With DD-RSH-CAM, we obtain for As on S's site in Zn4SeS3 [P-43m] (an ordered alloy) a distance from the As atom to its nearest neighbour, Se (charge +2) of 2.45 Å, a displacement of the As atom from the lattice site (charge +2) of 0.74 Å, a distance from the As atom to its nearest neighbour, Zn (charge +1) of 2.55 Å, a displacement of the As atom from the lattice site (charge +1) of 0.01 Å, a distance from the As atom to its nearest neighbour, Zn (charge 0) of 2.41 Å and a displacement of the As atom from the lattice site (charge 0) of 0.09 Å.